r2SCAN+rVV10 run on La2NiCuBi4 in P-4m2 finished: imaginary part of the interband dielectric function at 0.5 eV = 61, imaginary part of the interband dielectric function at 0.75 eV = 35, imaginary part of the interband dielectric function at 1 eV = 18, imaginary part of the interband dielectric function at 1.25 eV = 12, imaginary part of the interband dielectric function at 1.5 eV = 11, imaginary part of the interband dielectric function at 2 eV = 15
r²SCAN run on Y3Pd2Al9 in Immm finished: imaginary part of the interband dielectric function at 0.5 eV = 44, imaginary part of the interband dielectric function at 0.75 eV = 37, imaginary part of the interband dielectric function at 1 eV = 36, imaginary part of the interband dielectric function at 1.25 eV = 34, imaginary part of the interband dielectric function at 1.5 eV = 32, imaginary part of the interband dielectric function at 2 eV = 27
r²SCAN run on As3Rh4TiY2 in P-4m2, No. 115 finished: imaginary part of the interband dielectric function at 3 eV = 16, imaginary part of the interband dielectric function at 5 eV = 8.5
r²SCAN run on AsPPt in P21/c, No. 14 finished: imaginary part of the interband dielectric function at 3 eV = 22, imaginary part of the interband dielectric function at 5 eV = 10
r²SCAN run on AgPd12Ti3 in P4/mmm, No. 123 finished: imaginary part of the interband dielectric function at 0.5 eV = 35, imaginary part of the interband dielectric function at 0.75 eV = 21, imaginary part of the interband dielectric function at 1 eV = 23, imaginary part of the interband dielectric function at 1.25 eV = 40, imaginary part of the interband dielectric function at 1.5 eV = 51, imaginary part of the interband dielectric function at 2 eV = 39
r²SCAN run on Ga2Rh3Sc in P-3m1, No. 164 finished: imaginary part of the interband dielectric function at 0.5 eV = 24, imaginary part of the interband dielectric function at 0.75 eV = 26, imaginary part of the interband dielectric function at 1 eV = 27, imaginary part of the interband dielectric function at 1.25 eV = 23, imaginary part of the interband dielectric function at 1.5 eV = 21, imaginary part of the interband dielectric function at 2 eV = 17
r²SCAN run on AlCo6Si in P4/mmm, No. 123 finished: imaginary part of the interband dielectric function at 3 eV = 11, imaginary part of the interband dielectric function at 5 eV = 7.0
r2SCAN+rVV10 run on Sn2GeSe3 in Immm finished: imaginary part of the interband dielectric function at 0.5 eV = 17, imaginary part of the interband dielectric function at 0.75 eV = 17, imaginary part of the interband dielectric function at 1 eV = 26, imaginary part of the interband dielectric function at 1.25 eV = 31, imaginary part of the interband dielectric function at 1.5 eV = 39, imaginary part of the interband dielectric function at 2 eV = 45
r²SCAN run on PdSbSc in P63mc, No. 186 finished: imaginary part of the interband dielectric function at 3 eV = 15, imaginary part of the interband dielectric function at 5 eV = 9.0
r²SCAN run on Ir2Si2U in I4/mmm, No. 139 finished: imaginary part of the interband dielectric function at 3 eV = 13, imaginary part of the interband dielectric function at 5 eV = 9.7
r²SCAN run on Au4Ge2Hf3 in P-62m, No. 189 finished: imaginary part of the interband dielectric function at 0.5 eV = 41, imaginary part of the interband dielectric function at 0.75 eV = 23, imaginary part of the interband dielectric function at 1 eV = 15, imaginary part of the interband dielectric function at 1.25 eV = 17, imaginary part of the interband dielectric function at 1.5 eV = 18, imaginary part of the interband dielectric function at 2 eV = 16
r²SCAN run on Nb2V3W2 in C2/m, No. 12 finished: imaginary part of the interband dielectric function at 0.5 eV = 145, imaginary part of the interband dielectric function at 0.75 eV = 66, imaginary part of the interband dielectric function at 1 eV = 37, imaginary part of the interband dielectric function at 1.25 eV = 27, imaginary part of the interband dielectric function at 1.5 eV = 27, imaginary part of the interband dielectric function at 2 eV = 26